DFT results

formula, case, functional, remark, result
reduced-density amorphous InGaZnO₄ (ρ = 5.24 g cm⁻³), "Zn atom (bonded to 4 O at 1.90 to 2.02 Å), undefected host, quenched structure no. 7", r2SCAN with semicore states, such values missed their lab check; a learned potential made the glass, zinc-67 quadrupolar coupling C_Q 18.9 MHz
amorphous In-Ga-Zn oxide (In:Ga:Zn = 1:3:2), "Zn atom (bonded to 4 O at 1.95 to 2.02 Å), defect-free, quenched sample 1", DFT-r2SCAN, such values missed their lab check; a learned potential made the glass, zinc-67 quadrupolar coupling C_Q 23.6 MHz; electric field gradient asymmetry parameter 0.33